Relaxed structures from a DFT study of Be on B's site next to a vacancy of N in BN (F-43m)

They can include metastable forms and reference structures, such as a clean host or a free molecule. Learned potentials proposed many of the starting structures, and made any amorphous part.

A periodic cell (B127BeN127, charge +1, net moment 1 μB), relaxed in HSE06:
255
Lattice="-7.1926 7.1926 7.1926 7.1926 -7.1926 7.1926 7.1926 7.1926 -7.1926" pbc="T T T"
B 7.211 5.4 -5.382
B 5.4 7.211 -5.382
N 4.493 4.493 -4.493
N 8.09 4.486 -4.486
N 6.295 6.295 -4.494
N 4.485 8.09 -4.486
B 3.593 3.593 -3.589
B 7.193 3.596 -3.591
B 5.398 5.398 -3.593
B 3.596 7.193 -3.591
N 4.497 2.698 -2.698
N 8.09 2.696 -2.696
N 2.698 4.497 -2.698
N 6.294 4.496 -2.697
N 4.496 6.294 -2.697
N 2.696 8.09 -2.696
B 3.599 1.8 -1.798
B 7.19 1.798 -1.798
B 10.77 1.818 -1.812
B 1.8 3.599 -1.798
B 5.395 3.598 -1.797
B 8.988 3.599 -1.8
B 3.598 5.395 -1.797
B 7.194 5.396 -1.799
B 1.798 7.191 -1.798
B 5.396 7.194 -1.799
B 3.599 8.988 -1.8
B 1.818 10.77 -1.812
N 4.496 0.901 -0.898
N 2.707 2.707 -0.9
N 6.294 2.698 -0.899
N 9.89 2.697 -0.901
N 0.9 4.497 -0.898
N 4.498 4.498 -0.899
N 8.092 4.495 -0.9
N 2.697 6.294 -0.899
N 6.295 6.295 -0.899
N 4.495 8.092 -0.9
N 2.697 9.89 -0.901
B 3.597 0.003 0.003
B 7.19 0 0
B 1.803 1.803 -0.012
B 5.395 1.799 0
B 8.991 1.795 -0.003
B 0.003 3.597 0.003
B 3.6 3.6 -0.001
B 7.194 3.595 -0.003
B 1.799 5.395 0
B 5.396 5.396 -0.003
B 0 7.191 0
B 3.595 7.194 -0.003
B 1.795 8.991 -0.003
Be 0.078 0.078 0.078
N 4.496 -0.898 0.9
N 2.697 0.898 0.898
N 6.295 0.899 0.899
N 9.895 0.894 0.894
N 13.428 0.936 0.936
N 0.898 2.697 0.898
N 4.497 2.699 0.901
N 8.094 2.694 0.896
N -0.898 4.497 0.901
N 2.699 4.497 0.901
N 6.295 4.495 0.899
N 0.899 6.295 0.899
N 4.495 6.295 0.899
N 8.091 6.293 0.899
N 2.694 8.095 0.896
N 6.293 8.091 0.899
N 0.894 9.896 0.894
N 0.936 13.428 0.936
B 3.599 -1.798 1.8
B 7.19 -1.798 1.798
B 10.77 -1.812 1.818
B 1.803 -0.012 1.803
B 5.395 0 1.799
B 8.991 -0.003 1.795
B -0.012 1.803 1.803
B 3.595 1.798 1.798
B 7.196 1.793 1.793
B 10.791 1.798 1.798
B -1.798 3.599 1.8
B 1.798 3.595 1.798
B 5.396 3.597 1.795
B 8.996 3.591 1.79
B 0 5.395 1.799
B 3.597 5.396 1.795
B 7.194 5.392 1.79
B -1.798 7.191 1.798
B 1.793 7.196 1.793
B 5.392 7.194 1.79
B -0.003 8.991 1.795
B 3.591 8.996 1.79
B -1.812 10.77 1.818
B 1.798 10.791 1.798
N 4.497 -2.698 2.698
N 8.09 -2.696 2.696
N 2.707 -0.9 2.707
N 6.294 -0.899 2.698
N 9.89 -0.901 2.697
N 0.898 0.898 2.697
N 4.497 0.901 2.699
N 8.094 0.896 2.694
N -0.9 2.707 2.707
N 2.7 2.7 2.7
N 6.296 2.697 2.697
N 9.89 2.695 2.695
N -2.698 4.497 2.698
N 0.901 4.497 2.699
N 4.5 4.5 2.703
N 8.095 4.492 2.693
N -0.899 6.294 2.698
N 2.697 6.296 2.697
N 6.293 6.293 2.696
N -2.696 8.09 2.696
N 0.896 8.095 2.694
N 4.492 8.095 2.693
N -0.901 9.89 2.697
N 2.695 9.89 2.695
B 3.593 -3.589 3.593
B 7.193 -3.591 3.596
B 1.8 -1.798 3.599
B 5.395 -1.797 3.598
B 8.988 -1.8 3.599
B 0.003 0.003 3.597
B 3.6 -0.001 3.6
B 7.194 -0.003 3.595
B -1.798 1.8 3.599
B 1.798 1.798 3.595
B 5.396 1.795 3.597
B 8.996 1.79 3.591
B -3.589 3.593 3.593
B -0.001 3.6 3.6
B 3.597 3.597 3.597
B 7.209 3.575 3.575
B -1.797 5.395 3.598
B 1.795 5.396 3.597
B 5.4 5.4 3.585
B -3.591 7.193 3.596
B -0.003 7.194 3.595
B 3.575 7.209 3.575
B 7.187 7.187 3.588
B -1.8 8.988 3.599
B 1.79 8.996 3.591
N 4.493 -4.493 4.493
N 8.09 -4.486 4.485
N 2.698 -2.698 4.497
N 6.294 -2.697 4.496
N 0.9 -0.898 4.496
N 4.498 -0.899 4.498
N 8.092 -0.9 4.495
N -0.898 0.901 4.496
N 2.699 0.901 4.497
N 6.295 0.899 4.495
N -2.698 2.698 4.497
N 0.901 2.7 4.497
N 4.5 2.703 4.5
N 8.095 2.693 4.492
N -4.493 4.493 4.493
N -0.899 4.498 4.498
N 2.703 4.5 4.5
N 6.297 4.505 4.505
N -2.697 6.294 4.496
N 0.899 6.295 4.495
N 4.505 6.297 4.505
N 8.082 6.292 4.503
N -4.486 8.09 4.485
N -0.9 8.092 4.495
N 2.693 8.095 4.492
N 6.292 8.082 4.503
B 7.324 5.267 5.267
B 5.267 7.324 5.267
B 7.211 -5.382 5.4
B 5.398 -3.593 5.398
B 3.598 -1.797 5.395
B 7.194 -1.799 5.396
B 1.799 0 5.395
B 5.396 -0.003 5.396
B 0 1.799 5.395
B 3.597 1.795 5.396
B 7.194 1.79 5.392
B -1.797 3.598 5.395
B 1.795 3.597 5.396
B 5.4 3.585 5.4
B -3.593 5.398 5.398
B -0.003 5.396 5.396
B 3.585 5.4 5.4
B -5.382 7.211 5.4
B -1.799 7.194 5.396
B 1.79 7.194 5.392
N 6.295 -4.494 6.295
N 4.496 -2.697 6.294
N 2.697 -0.899 6.294
N 6.295 -0.899 6.295
N 0.899 0.899 6.295
N 4.495 0.899 6.295
N 8.091 0.899 6.293
N -0.899 2.698 6.294
N 2.697 2.697 6.296
N 6.293 2.696 6.293
N -2.697 4.496 6.294
N 0.899 4.495 6.295
N 4.505 4.505 6.297
N 8.082 4.503 6.292
N -4.494 6.295 6.295
N -0.899 6.295 6.295
N 2.696 6.293 6.293
N 0.899 8.091 6.293
N 4.503 8.082 6.292
B 5.4 -5.382 7.211
B 3.596 -3.591 7.193
B 1.798 -1.798 7.19
B 5.396 -1.799 7.194
B 0 0 7.191
B 3.595 -0.003 7.194
B -1.798 1.798 7.19
B 1.793 1.793 7.196
B 5.392 1.79 7.194
B -3.591 3.596 7.193
B -0.003 3.595 7.194
B 3.575 3.575 7.209
B 7.187 3.588 7.187
B -5.382 5.4 7.211
B -1.799 5.396 7.194
B 1.79 5.392 7.194
B 3.588 7.187 7.187
B 5.267 5.267 7.324
N 4.485 -4.486 8.09
N 2.696 -2.696 8.09
N 4.495 -0.9 8.092
N 2.694 0.896 8.095
N 6.293 0.899 8.091
N -2.696 2.696 8.09
N 0.896 2.694 8.094
N 4.492 2.693 8.095
N -4.486 4.486 8.09
N -0.9 4.495 8.092
N 2.693 4.492 8.095
N 6.292 4.503 8.082
N 0.899 6.293 8.091
N 4.503 6.292 8.082
B 3.599 -1.8 8.988
B 1.795 -0.003 8.991
B -0.003 1.795 8.991
B 3.591 1.79 8.996
B -1.8 3.599 8.988
B 1.79 3.591 8.996
N 2.697 -0.901 9.89
N 0.894 0.894 9.895
N -0.901 2.697 9.89
N 2.695 2.695 9.89
B 1.818 -1.812 10.77
B -1.812 1.818 10.77
B 1.798 1.798 10.791
N 0.936 0.936 13.428

A periodic cell (B127BeN127), relaxed in HSE06:
255
Lattice="-7.1926 7.1926 7.1926 7.1926 -7.1926 7.1926 7.1926 7.1926 -7.1926" pbc="T T T"
B 7.211 5.398 -5.392
B 5.398 7.211 -5.392
N 6.295 6.295 -4.496
B 3.597 3.597 -3.597
B 7.195 3.595 -3.594
B 5.399 5.399 -3.599
B 3.595 7.195 -3.594
N 4.498 2.7 -2.7
N 8.092 2.694 -2.695
N 2.7 4.498 -2.7
N 6.295 4.496 -2.698
N 4.496 6.295 -2.698
N 2.694 8.092 -2.695
B 3.597 1.801 -1.8
B 7.192 1.797 -1.798
B 1.801 3.597 -1.8
B 5.396 3.598 -1.8
B 8.992 3.595 -1.798
B 3.598 5.396 -1.8
B 7.194 5.395 -1.8
B 1.797 7.192 -1.798
B 5.395 7.194 -1.8
B 3.595 8.992 -1.798
N 4.496 0.9 -0.9
N 8.092 0.898 -0.899
N 2.705 2.705 -0.902
N 6.294 2.697 -0.9
N 9.893 2.694 -0.899
N 0.9 4.496 -0.9
N 4.498 4.498 -0.9
N 8.093 4.494 -0.899
N 2.697 6.294 -0.9
N 6.294 6.294 -0.899
N 0.898 8.092 -0.899
N 4.494 8.093 -0.899
N 2.693 9.893 -0.899
B 3.592 0.001 0.001
B 7.192 0 0
B 1.792 1.792 -0.015
B 5.393 1.798 -0.001
B 8.992 1.796 -0.001
B 0.001 3.592 0.001
B 3.597 3.597 -0.003
B 7.193 3.596 -0.002
B 1.798 5.393 -0.001
B 5.395 5.395 -0.002
B 0 7.192 0
B 3.596 7.193 -0.002
B 1.796 8.992 -0.001
N 4.496 -0.9 0.9
N 8.092 -0.899 0.898
N 2.694 0.896 0.896
N 6.294 0.899 0.899
N 9.893 0.897 0.897
N 13.434 0.931 0.931
N 0.896 2.694 0.896
N 4.495 2.697 0.899
N 8.093 2.696 0.899
N 11.677 2.707 0.899
N -0.9 4.496 0.9
N 2.697 4.495 0.899
N 6.294 4.495 0.899
N 0.899 6.294 0.899
N 4.495 6.294 0.899
N -0.899 8.092 0.898
N 2.696 8.093 0.899
N 0.897 9.893 0.897
N 2.707 11.677 0.899
N 0.931 13.434 0.931
B 3.597 -1.8 1.801
B 7.192 -1.798 1.797
B 1.792 -0.015 1.792
B 5.393 -0.001 1.798
B 8.992 -0.001 1.796
B -0.015 1.792 1.792
B 3.591 1.794 1.794
B 7.193 1.797 1.797
B 10.789 1.8 1.8
B -1.8 3.597 1.801
B 1.794 3.591 1.794
B 5.393 3.595 1.796
B 8.991 3.596 1.797
B -0.001 5.393 1.798
B 3.595 5.393 1.796
B 7.192 5.394 1.796
B -1.798 7.192 1.797
B 1.797 7.193 1.797
B 5.394 7.192 1.796
B -0.001 8.992 1.796
B 3.596 8.991 1.797
B 1.8 10.789 1.8
N 4.498 -2.7 2.7
N 8.092 -2.695 2.694
N 2.705 -0.902 2.705
N 6.294 -0.899 2.697
N 9.893 -0.899 2.693
N 0.896 0.896 2.694
N 4.495 0.899 2.697
N 8.093 0.899 2.696
N 11.677 0.899 2.707
N -0.902 2.705 2.705
N 2.696 2.696 2.696
N 6.294 2.698 2.698
N 9.887 2.699 2.699
N -2.7 4.498 2.7
N 0.899 4.495 2.697
N 4.496 4.496 2.699
N 8.09 4.496 2.698
N -0.9 6.294 2.697
N 2.698 6.294 2.698
N 6.292 6.292 2.697
N -2.695 8.092 2.694
N 0.899 8.093 2.696
N 4.496 8.09 2.698
N -0.899 9.893 2.693
N 2.699 9.887 2.699
N 0.899 11.677 2.707
B 3.597 -3.597 3.597
B 7.195 -3.594 3.595
B 1.801 -1.8 3.597
B 5.396 -1.8 3.598
B 8.992 -1.798 3.595
B 0.001 0.001 3.592
B 3.597 -0.003 3.597
B 7.193 -0.001 3.595
B -1.8 1.801 3.597
B 1.794 1.794 3.591
B 5.393 1.796 3.595
B 8.991 1.797 3.596
B -3.597 3.597 3.597
B -0.003 3.597 3.597
B 3.594 3.594 3.594
B 7.197 3.591 3.591
B -1.8 5.396 3.598
B 1.796 5.393 3.595
B 5.395 5.395 3.593
B 8.991 5.391 3.596
B -3.594 7.195 3.595
B -0.001 7.193 3.595
B 3.591 7.197 3.591
B 7.19 7.19 3.598
B -1.798 8.992 3.595
B 1.797 8.991 3.596
B 5.391 8.991 3.596
N 2.7 -2.7 4.498
N 6.295 -2.698 4.496
N 0.9 -0.9 4.496
N 4.498 -0.9 4.498
N 8.093 -0.899 4.494
N -0.9 0.9 4.496
N 2.697 0.899 4.495
N 6.294 0.899 4.495
N -2.7 2.7 4.498
N 0.899 2.697 4.495
N 4.496 2.699 4.496
N 8.09 2.698 4.496
N -0.9 4.498 4.498
N 2.699 4.496 4.496
N 6.291 4.504 4.504
N 9.886 4.497 4.497
N -2.698 6.295 4.496
N 0.899 6.294 4.495
N 4.504 6.291 4.504
N 8.076 6.295 4.507
N -0.899 8.093 4.494
N 2.698 8.09 4.496
N 6.295 8.076 4.507
N 4.497 9.886 4.497
B 7.211 -5.392 5.398
B 5.399 -3.599 5.399
B 3.598 -1.8 5.396
B 7.194 -1.8 5.395
B 1.798 -0.001 5.393
B 5.395 -0.002 5.395
B -0.001 1.798 5.393
B 3.595 1.796 5.393
B 7.192 1.796 5.394
B -1.8 3.598 5.396
B 1.796 3.595 5.393
B 5.395 3.593 5.395
B 8.991 3.596 5.391
B -3.599 5.399 5.399
B -0.002 5.395 5.395
B 3.593 5.395 5.395
B 7.219 5.357 5.357
B -5.392 7.211 5.398
B -1.8 7.194 5.395
B 1.796 7.192 5.394
B 5.357 7.219 5.357
B 3.596 8.991 5.391
N 6.295 -4.496 6.295
N 4.496 -2.698 6.295
N 2.697 -0.899 6.294
N 6.294 -0.899 6.294
N 0.899 0.899 6.294
N 4.495 0.899 6.294
N -0.899 2.697 6.294
N 2.698 2.698 6.294
N 6.292 2.697 6.292
N -2.698 4.496 6.295
N 0.899 4.495 6.294
N 4.504 4.504 6.291
N 8.076 4.507 6.295
N -4.496 6.295 6.295
N -0.899 6.294 6.294
N 2.697 6.292 6.292
N 4.507 8.076 6.295
B 5.398 -5.392 7.211
B 3.595 -3.594 7.195
B 1.797 -1.798 7.192
B 5.395 -1.8 7.194
B 0 0 7.192
B 3.596 -0.001 7.193
B -1.798 1.797 7.192
B 1.797 1.797 7.193
B 5.394 1.796 7.192
B -3.594 3.595 7.195
B -0.001 3.596 7.193
B 3.591 3.591 7.197
B 7.19 3.598 7.19
B -5.392 5.398 7.211
B -1.8 5.395 7.194
B 1.796 5.394 7.192
B 5.358 5.358 7.219
B 3.598 7.19 7.19
Be 7.182 7.182 7.182
N 2.694 -2.695 8.092
N 0.898 -0.899 8.092
N 4.494 -0.899 8.093
N -0.899 0.898 8.092
N 2.696 0.899 8.093
N -2.695 2.694 8.092
N 0.899 2.696 8.093
N 4.496 2.698 8.09
N -0.899 4.494 8.093
N 2.698 4.496 8.09
N 6.295 4.507 8.076
N 4.507 6.295 8.076
B 3.595 -1.798 8.992
B 1.796 -0.001 8.992
B -0.001 1.796 8.992
B 3.596 1.797 8.991
B -1.798 3.595 8.992
B 1.797 3.596 8.991
B 5.391 3.596 8.991
B 3.596 5.391 8.991
N 2.693 -0.899 9.892
N 0.897 0.897 9.893
N -0.899 2.693 9.892
N 2.699 2.699 9.887
N 4.497 4.497 9.886
B 1.8 1.8 10.789
N 2.707 0.899 11.677
N 0.899 2.707 11.677
N 0.931 0.931 13.434

A periodic cell (B127BeN127, charge +2), relaxed in DD-r2SCAN (22.4% exact exchange):
255
Lattice="-7.1836 7.1836 7.1836 7.1836 -7.1836 7.1836 7.1836 7.1836 -7.1836" pbc="T T T"
N 8.076 6.286 -6.287
B 7.179 5.388 -5.389
B 5.383 7.176 -5.382
N 8.081 4.492 -4.489
N 6.284 6.285 -4.49
N 4.489 8.08 -4.485
B 7.18 3.592 -3.591
B 10.76 3.602 -3.582
B 5.387 5.384 -3.593
B 8.964 5.391 -3.595
B 3.597 7.181 -3.59
B 7.178 7.185 -3.594
B 5.387 8.978 -3.588
B 3.589 10.773 -3.587
N 8.081 2.694 -2.692
N 2.696 4.488 -2.696
N 6.285 4.488 -2.695
N 9.874 4.49 -2.694
N 4.49 6.284 -2.693
N 8.08 6.285 -2.697
N 2.694 8.082 -2.69
N 6.285 8.08 -2.695
B 7.179 1.794 -1.796
B 1.815 3.574 -1.805
B 5.387 3.59 -1.799
B 8.964 3.588 -1.792
B 3.601 5.384 -1.799
B 7.179 5.385 -1.798
B 1.833 7.218 -1.77
B 5.39 7.182 -1.797
B 3.598 8.985 -1.791
B 1.796 10.779 -1.796
N 0.892 0.89 -0.891
N 4.489 0.899 -0.9
N 8.076 0.896 -0.897
N 11.666 0.89 -0.891
N 2.701 2.699 -0.891
N 6.284 2.693 -0.898
N 9.868 2.685 -0.89
N 4.49 4.49 -0.899
N 8.08 4.486 -0.898
N 2.701 6.292 -0.891
N 6.286 6.281 -0.902
N 0.905 8.09 -0.89
N 4.491 8.082 -0.898
N 2.694 9.882 -0.897
N 0.898 11.674 -0.898
B 1.793 1.798 -0.006
B 5.383 1.802 -0.007
B 8.963 1.784 0.011
B 12.545 1.758 0.035
B -0.011 3.602 0.015
B 3.597 3.593 -0.002
B 7.178 3.589 0.002
B 10.737 3.562 0.038
B 1.833 5.413 0.035
B 5.39 5.387 -0.002
B 8.975 5.383 -0.002
B 0.029 7.221 0.038
B 3.606 7.192 0.009
B 7.185 7.176 -0.007
B 1.807 8.995 0.011
B 0.001 10.78 0.002
B 1.789 12.575 -0.007
N 4.482 -0.892 0.89
N 8.076 -0.891 0.89
N 11.673 -0.901 0.899
N 2.687 0.904 0.893
N 6.281 0.898 0.897
N 9.871 0.892 0.904
N 13.465 0.897 0.899
N 0.889 2.702 0.889
N 4.489 2.698 0.897
N 8.076 2.688 0.903
N 11.664 2.685 0.907
N -0.899 4.49 0.901
N 2.694 4.493 0.899
N 6.285 4.488 0.897
N 9.876 4.484 0.898
N 0.905 6.293 0.907
N 4.491 6.285 0.899
N -0.893 8.081 0.898
N 2.698 8.087 0.904
N 6.286 8.069 0.886
N 0.903 9.882 0.903
N 4.482 9.882 0.89
N -0.898 11.673 0.897
B 1.78 0.01 1.784
B 5.361 0.035 1.758
B 8.976 -0.006 1.799
B -0.006 1.8 1.796
B 3.58 1.811 1.784
B 7.177 1.796 1.8
B 10.764 1.784 1.811
B -1.8 3.588 1.81
B 1.791 3.597 1.796
B 5.387 3.595 1.795
B 8.97 3.585 1.804
B 0.002 5.391 1.81
B 3.598 5.392 1.802
B 7.184 5.385 1.794
B -1.793 7.181 1.799
B 1.807 7.194 1.811
B 5.39 7.178 1.795
B 0.006 8.987 1.804
B 3.597 8.982 1.799
B -1.795 10.774 1.794
B 1.795 10.781 1.8
N 4.5 -2.689 2.706
N 8.12 -2.633 2.655
N 2.684 -0.89 2.686
N 6.28 -0.91 2.706
N 9.885 -0.891 2.699
N 0.892 0.903 2.688
N 4.481 0.906 2.686
N 8.072 0.888 2.703
N -0.901 2.694 2.694
N 2.688 2.699 2.688
N 6.283 2.694 2.695
N 9.872 2.688 2.699
N -2.695 4.486 2.694
N 0.896 4.492 2.694
N 4.489 4.49 2.693
N 8.081 4.487 2.694
N -0.895 6.285 2.694
N 2.694 6.286 2.698
N 6.287 6.283 2.692
N -2.69 8.076 2.689
N 0.903 8.086 2.699
N 4.482 8.073 2.699
N -0.896 9.877 2.694
N 2.702 9.886 2.703
N -2.693 11.671 2.692
B 5.184 -1.593 3.377
B 8.999 -1.806 3.575
B 3.553 0.037 3.562
B 7.173 0.014 3.602
B 1.787 1.804 3.585
B 5.383 1.81 3.589
B 8.974 1.796 3.597
B -0.001 3.592 3.595
B 3.589 3.596 3.59
B 7.182 3.594 3.592
B -1.795 5.385 3.596
B 1.796 5.388 3.596
B 5.39 5.387 3.591
B -3.586 7.176 3.59
B 0.001 7.185 3.597
B 3.593 7.177 3.593
B 7.188 7.177 3.587
B -1.795 8.977 3.59
B 1.795 8.984 3.597
B 5.396 8.959 3.575
B -3.586 10.77 3.587
N 4.5 -4.478 4.495
N 4.505 -0.915 4.481
N 8.069 -0.91 4.495
N 2.693 0.898 4.484
N 6.285 0.901 4.49
N -2.694 2.693 4.491
N 0.898 2.693 4.487
N 4.489 2.694 4.487
N 8.08 2.694 4.492
N -4.49 4.488 4.49
N -0.897 4.488 4.49
N 2.694 4.489 4.489
N 6.286 4.489 4.488
N -2.691 6.281 4.488
N 0.898 6.285 4.491
N 4.49 6.284 4.491
N -4.479 8.069 4.489
N -0.898 8.08 4.49
N 2.692 8.08 4.494
N 6.287 8.078 4.488
N -2.693 9.875 4.487
N 8.12 -4.529 4.551
B 3.574 -1.808 5.376
B 1.792 -0.003 5.384
B 5.398 0.016 5.376
B 0.001 1.793 5.386
B 3.593 1.799 5.384
B 7.186 1.81 5.391
B -1.794 3.59 5.387
B 1.797 3.59 5.386
B 5.389 3.595 5.386
B -3.591 5.387 5.385
B 0 5.384 5.387
B 3.593 5.385 5.387
B 7.184 5.387 5.385
B -1.796 7.182 5.385
B 1.789 7.176 5.392
B 5.39 7.174 5.385
B 3.556 8.941 5.413
B -3.588 8.978 5.385
B 5.184 -3.807 5.591
B 7.398 -1.593 5.591
N 6.28 -4.478 6.274
N 4.505 -2.703 6.269
N 8.069 -2.689 6.274
N 2.703 -0.908 6.276
N 6.294 -0.915 6.269
N 0.902 0.893 6.281
N 4.498 0.888 6.276
N -0.896 2.691 6.284
N 2.698 2.689 6.281
N 6.288 2.694 6.286
N -2.693 4.49 6.285
N 0.899 4.487 6.284
N 4.493 4.488 6.282
N -4.492 6.285 6.283
N -0.899 6.284 6.285
N 2.692 6.283 6.286
N 6.284 6.284 6.285
B 5.398 -1.808 7.2
B 3.596 -0.005 7.179
B -1.793 1.794 7.179
B 1.799 1.791 7.18
B 5.391 1.799 7.181
B -3.59 3.593 7.177
B 0.004 3.587 7.178
B 3.598 3.59 7.177
B -1.793 5.384 7.174
B 1.797 5.384 7.179
B 5.388 5.385 7.182
B -3.602 7.192 7.169
B -0.002 7.181 7.177
B 3.582 7.168 7.193
B 7.182 7.177 7.182
N 0.902 -0.903 8.077
N 4.498 -0.908 8.072
N 2.7 0.891 8.075
N 0.899 2.691 8.078
N 4.493 2.689 8.077
N -4.491 4.493 8.081
N -0.897 4.488 8.079
N 2.705 4.489 8.07
B -3.628 5.413 8.942
B 3.593 -1.8 8.983
B 1.799 -0.004 8.975
B -0.009 1.778 8.962
B 3.595 1.791 8.975
B -1.787 3.574 8.959
B 1.813 3.6 8.962
B 0.017 5.378 8.959
B 3.596 5.384 8.978
N -0.96 2.654 9.838
N 2.698 -0.903 9.873
N 0.899 0.894 9.875
N 2.696 2.691 9.875
Be 0.172 3.419 10.603
B 1.797 -1.798 10.774
B 1.813 1.778 10.784
N 0.899 -0.9 11.671
B 1.797 -0.005 12.568
B 0.017 1.775 12.562
